First-principles data

PtNiSi2 (space group Pmc2_1, orthorhombic), (010)-oriented surface, 17.6 Å thin film; PET-MAD-S 1.6 (machine-learned potential); γ_surf: 2.4 J m⁻²
TiCrSe2 (space group P-3m1, trigonal), (10-10)-oriented surface, 12.7 Å thin film; PBE; γ_surf: 0.4 J m⁻²
LuZrAu4 (space group C2/m), (100) surface, 13.3 Å film; PBE; γ_surf: 1.4 J m⁻²
CoAl (space group C2/m), (001) surface, 15.5 Å film; r2SCAN (remark: doubtful: it includes the strain energy of another functional's geometry); γ_surf: 2.0 J m⁻²